Calculated properties

With HSE06, we obtain for an Al_Ga center in intermetallic Ba2GaBi5 [I4mm, no. 107] (1/4 substitution) (remark: doubtful) an energy of substitution of 0.23 eV. With HSE06, we obtain for Cr4CuTe8 (chromium copper telluride) [F-43m, no. 216] an electronic DOS in a window of about ±0.4 eV centered on the Fermi energy of 0.289 states/eV per atom, a spin polarisation of the electronic states near the Fermi level of 3.21 % and a highest spin moment of any atom of 3.339 μ_B. With PBEsol+DMFT, we obtain for La2NiZnO6 (lanthanum nickel zinc oxide) [C2/m, no. 12] a largest long-lived d-shell local moment in the paramagnetic state of 0.000 μ_B and a max. d-shell μ_inst of 1.189 μ_B. Calculations on N substituting for O in Li2CuO2 [C2/m] (1 in 12) with r2SCAN0 yield a theoretical gap between the highest occupied and lowest unoccupied levels of 2.248 eV, a net magnetic moment of the simulation cell (spin only) of 5 μ_B and a highest spin moment of any atom of 0.747 μ_B. With rev-vdW-DF2, we obtain for the (11-20) facet of AsHfPZr [P-3m1, no. 164] (film 5.5 angstroms in thickness) an electronic DOS in a window of about ±0.2 eV centered on the Fermi energy of 0.430 states/eV per atom. Calculations on HfNbZr2Ti4As4 [Amm2] with PBEsol yield a bulk modulus of 157 GPa. Calculations on the (010) surface of CsKPt2O4 [Amm2] (7.6 Å film) with PBEsol yield a surface energy per unit area of 0.15 J m⁻². Calculations on a Te_N center in 3R β-CCuNS (1/13 substitution) with r2SCAN yield an energy of substitution of 3.90 eV. Calculations on TiNb2Mn3 [P4/mmm] with PBEsol (remark: doubtful) yield a highest spin moment of any atom of 0.001 μ_B. With r2SCAN-L, we obtain for Ca4FePtO8 (calcium iron platinum oxide) [Cmmm, no. 65] an electronic DOS in a window of about ±0.4 eV centered on the Fermi energy of 0.196 states/eV per atom, a spin polarisation of the electronic states near the Fermi level of -9.37 % and a highest spin moment of any atom of 3.024 μ_B. With r2SCAN, we obtain for a neutral H_i center in Fr3Cu3As2 (francium copper arsenide) [R-3m, no. 166] (32 atoms per supercell, pure elements as reference) (remark: doubtful) a formation energy of 1.25 eV. With HSE06, we obtain for a neutral Ga_P center (site 7 of 7) in Al2Ga6P7Sb [P1, no. 1] (32 atoms per supercell, pure elements as reference) (remark: doubtful: it includes the strain energy of another functional's geometry) a formation energy of 3.00 eV. With r2SCAN+rVV10, we obtain for the (100) facet of Pb3SSeTe [C2/m, no. 12] (film 6.5 angstroms in thickness) an ionisation energy of 4.45 eV. With PBEsol, we obtain for a (10-11)-oriented film of intermetallic Ti3In2 (around 8 Å thick, {411} surface in the parent cubic setting, substitutional Cd on the outermost In sites) a mean NN distance of 2.807 Å, a z_max − z_min of the atomic positions of 7.016 Å and a nearest-neighbour separation between a substitutional atom and the host film of 2.783 Å. Calculations on a nanosheet of Re2STe3 [P-1, no. 2] (1L nanosheet) with HSE06+D3 yield a cleavage energy of 0.32 J m⁻². Calculations on Li10CuAgO8 (lithium copper silver oxide) [C2/m, no. 12] with GW (G₀W₀@r2SCAN) yield a median energy of optical transitions of 7.355 eV.